DFT results

formula & symmetry & case & functional & out-of-plane strain normal to (0001) [%] \\
\hline
wurtzite indium monoantimonide & P6$_3$mc & under biaxial strain of -1.5% in the (0001) plane & DFT (PBEsol) & 0.825 \\
MoNbS$_2$Se$_2$ & P3m1 & under biaxial strain of -1.2% in the (0001) plane & PBE+D3(BJ) & 0.456 \\
CdI2-type platinum(IV) selenide & - & under biaxial strain of +2.4% in the (0001) plane & PBE+D3(BJ) & -3.064 \\
CGe$_2$Si$_2$Sn & P3m1 & under biaxial strain of -1% in the (0001) plane & DFT (r2SCAN) & 0.340 \\
MoSe$_3$TeW & P3m1 & under biaxial strain of +1% in the (0001) plane & PBE+D3(BJ) & -0.399 \\
TiCoNiSi3 & R3m & -1% biaxial strain in the (0001) plane & DFT (PBE) & 0.904 \\
vanadium(III) nitride (VN) & P6$_3$/mmc & under biaxial strain of -2% in the (0001) plane & DFT (r2SCAN) & 0.922 \\
Co$_2$Mo$_2$NiSi$_4$ & P3m1 & under biaxial strain of +1.5% in the (0001) plane & DFT (PBEsol) & -1.428 \\
S$_3$SeSnZr & P3m1 & under biaxial strain of -0.75% in the (0001) plane & r2SCAN+D3(BJ) & 0.456 \\
Se$_4$Sn$_3$Te$_2$ & P$\bar{3}$m1 & under biaxial strain of +1% in the (0001) plane & PBE+D3(BJ) & -1.532 \\
Al3NPAs & P3m1 & +2% biaxial strain in the (0001) plane & DFT (PBEsol) & -1.008 \\
layered LiNiO2 & R-3m & -1.6% biaxial strain in the (0001) plane & DFT (PBEsol) & 1.160 \\
Co2PtRuSi8 & R3m & (0001) plane strained biaxially by -1% & DFT (PBE) & 1.193 \\
Al$_3$As$_2$Ga$_3$N$_4$ & P3m1 & under biaxial strain of +0.8% in the (0001) plane & DFT (PBEsol) & -0.499 \\
Nb$_5$P$_6$ & P6$_3$/mcm & under biaxial strain of -0.75% in the (0001) plane & DFT (PBEsol) & 0.674 \\
Mn$_2$MoRu$_4$Zr & R$\bar{3}$m & under biaxial strain of -0.75% in the (0001) plane & DFT (PBEsol) & 0.599 \\
AsIn$_3$NP & P3m1 & under biaxial strain of +1.5% in the (0001) plane & DFT (PBE) & -0.940 \\
MgCo6Ge3Si3 & P-6m2 & +1.2% biaxial strain in the (0001) plane & DFT (PBE) & -0.456 \\
Li$_7$NbO$_6$ & R3 & under biaxial strain of +1% in the (0001) plane & DFT (PBEsol) & -0.710 \\
N$_3$NbV$_2$ & P$\bar{6}$ & under biaxial strain of +2.25% in the (0001) plane & DFT (r2SCAN) & -0.864 \\
Al$_6$As$_6$GaSb & R3m & under biaxial strain of -1.5% in the (0001) plane & DFT (PBE) & 0.739 \\
C$_3$Ge$_4$Sn & P3m1 & under biaxial strain of +1% in the (0001) plane & DFT (PBE) & -0.331 \\
TiAsCl & P3m1 & +1% biaxial strain in the (0001) plane & PBE+D3(BJ) & -0.438 \\
CrVSe2Te2 & P-6m2 & -1.5% biaxial strain in the (0001) plane & rev-vdW-DF2 & 1.091 \\